- ordered In0.6Al0.2Ga0.2As in No. 8, uniaxial strain ∥ [010]: -0.5%: HSE06@PBE theoretical smallest direct gap 0.837 eV
- S8 Sn3 Zr1, 2D slab, strained -2.4% along both in-plane axes: r²SCAN mean distance to the nearest neighbour 2.545 Å, height between the outermost atoms 3.069 Å, shortest distance from Zr to its first shell of neighbours 2.547 Å, longest distance from Zr to its first shell of neighbours 2.594 Å